First-principles data

crystal  space group  case  method  result  expt.
CuInTe2  P3m1  (11-20) surface, 4.4 Å film  hybrid DFT (HSE06)  computed VBM–CBM gap 1.91 eV  bulk CuInTe2 (chalcopyrite, I-42d): band gap 0.95 eV (298 K)
hexagonal W₂MoN₃  P6̄m2  -  SevenNet-l3i5 (machine-learned potential)  volume per atom 10.4 Å³ per atom  -
θ-TaN  P6̄m2  -  LDA (VWN)  N(E) within ~0.4 eV of EF 0.072 states/eV per atom  -
ordered AlTe₀.₅Se₀.₅  -  2D sheet  GLLB-SC  orientationally averaged effective hole mass (harmonic average) 0.256 mₑ  -